First-principles data

Sc5S2 in C2/c, #15, (001) surface, thickness t = 12.4 Å
functional: HISS
work function φ: 3.38 eV

Sc4AsSe4 in I4/m, #87, (110) surface, thickness t = 6.0 Å
functional: vdW-DF-cx
work function φ: 3.69 eV

MnFe6Ge6 in P6/mmm, #191, (10-11) surface, thickness t = 3.8 Å
functional: r2SCAN
remark: doubtful
work function φ: 4.64 eV

TiPdZnAl in F-43m, #216, (110) surface, thickness t = 6.5 Å
functional: MS-PBEl
work function φ: 4.32 eV

Ti4C2SSe in P-6m2, #187, (11-20) surface, thickness t = 4.8 Å
functional: PBEsol
work function φ: 3.93 eV

NbSe5, I substituting for Se (next to 1 Nb and 2 Se) in a sheet, 1 in 30
functional: WC
remark: doubtful
work function φ: 4.62 eV

CaPdAgSi2 in I-4m2, #119, (100) surface, thickness t = 8.4 Å
functional: r2SCAN
work function φ: 3.97 eV

HfAg4Zn5 in P4/mmm, #123, (110) surface, thickness t = 4.3 Å
functional: r²SCAN+D3(BJ)-ATM
work function φ: 4.25 eV

RhAl3 in P6_3/mmc, #194, (0001) surface, thickness t = 7.7 Å
functional: OFR2
work function φ: 3.79 eV

Sc2TiNbGe2 in P-4m2, #115, (001) surface, thickness t = 14.6 Å
functional: r2SCAN
work function φ: 2.83 eV

Zr2RhNi6 in C2/m, #12, (001) surface, thickness t = 18.0 Å
functional: LDA
work function φ: 4.75 eV

NbSiSb in P4/nmm, #129, (100) surface, thickness t = 9.1 Å
functional: r2SCAN
work function φ: 4.38 eV

NiAl5 in P4/mmm, #123, (110) surface, thickness t = 3.9 Å
functional: HLE17
work function φ: 5.05 eV

ZrTiPdIn in P4mm, #99, (110) surface, thickness t = 8.5 Å
functional: HSE06
work function φ: 3.99 eV

Sc2MnFeCGe2 in Cm, (010) surface, 3.7 Å film
functional: LDA
work function φ: 4.19 eV

NbPd2 in Immm, (010) surface, 9.8 Å film
functional: TASK
work function φ: 3.83 eV